Simulation summary

* bare Mo(110), surface Mo atom (bonded to 10 Mo, and to 2 C and O of the adsorbate; 0.1 Å above the adsorbate-free surface's top heavy atom) beside intact adsorbed Ru(acac)3, coverage 0.65 per nm²: r2SCAN on r2SCAN+rVV10 geometries (remark: partly dissociated, with a bond stretched by over 18%; at best metastable, as a reacted form is lower) Q_Bader of Mo (ground state) 0.36 e, final-state Bader charge of Mo, including the core-hole charge -0.09 e